{"compound": "tetragonal Cu2NiPt", "space_group": "P4/mmm, #123", "method": "PET-OMat-S (machine-learned potential)", "B0 [GPa]": 180}
{"compound": "rhombohedral HgCa2O3", "space_group": "R-3m, #166", "method": "SCAN+rVV10", "ΔHf [eV per atom]": -2.4}